First-principles data

According to r²SCAN, Hf4MnCo3 in Pmmm has an average Bader volume of Hf of 14.1 Å^3, an average Bader volume of Mn of 17.0 Å^3 and an average Bader volume of Co of 17.6 Å^3. At the r²SCAN level, Mg₈PtCu₂ in C2/m, No. 12 shows an average Bader volume of Mg of 7.7 Å^3, an average Bader volume of Pt of 53.1 Å^3 and an average Bader volume of Cu of 44.2 Å^3.